First-principles data

Within DD-RSH-CAM, Li on Al's site in InAlP2 [P-4m2] (remark: this charge state isn't settled) is found to have a shortest Li–P bond length, q = +2 of 2.59 Å, a displacement of Li from the lattice site in charge state +2 of 2.65 Å, a shortest Li–P bond length, q = -1 of 2.39 Å, a displacement of Li from the lattice site in charge state -1 of 0.03 Å, a shortest Li–P bond length, q = -2 of 2.41 Å and a displacement of Li from the lattice site in charge state -2 of 0.01 Å.